{"formula": "wurtzite AlN", "sg": "P63mc", "case": "O on N's site next to Y on Al's site, charge 0, spin 1/2, about C1 symmetry, nucleus: Al with 4 N at 1.85 to 1.90 Å, 5.37 Å from the atom with the most spin", "xc": "PBEsol on HSE06 geometries", "remark": "this charge is never the stable one", "²⁷Al quadrupolar coupling constant [MHz]": -2.03, "net spin within the atom's Voronoi cell [electrons]": 0.005}
{"formula": "corundum (Al2O3)", "case": "Na replacing Al, charge -1, spin 1/2, about C1 symmetry, nucleus: Al with 6 O at 1.86 to 1.97 Å, 2.92 Å from the atom with the most spin", "xc": "hybrid DFT (HSE06)", "²⁷Al quadrupolar coupling constant [MHz]": 1.30, "electric field gradient asymmetry parameter": 0.14, "net spin within the atom's Voronoi cell [electrons]": -0.003, "PAW-sphere s spin population of the atom [electrons]": -0.001, "p-projected spin magnetization within the atom's PAW sphere [electrons]": -0.001}